Computed values

hybrid DFT (HSE06) run on Sc2SbAs [R-3m] (remark: doubtful: it includes the strain energy of another functional's geometry) finished: formation energy per atom = -1.35 eV/atom
PET-OMAD-S (machine-learned potential) run on Sn8Ge3C5 [Pm] finished: lowest zone-center optical phonon frequency (negative if imaginary) = -53.85 1/cm